[r2SCAN+rVV10] otherwise H-covered Si(110), reaction SiH2Cl2(g) → SiH2Cl* + Cl* (dissociative adsorption) at two top atoms that surface each other across a trough (bare Si and bare Si), 1.25 nm² cell: TS distance between the two Si atoms that become bonded = 3.39 angstrom, transition-state interatomic distance of the Cl–Si bond made in the reaction = 2.53 angstrom, R(Si-Cl) in the transition-state geometry, bond broken = 2.15 angstrom, lower bound on the imaginary vibrational wavenumber of the transition state = 84 cm^-1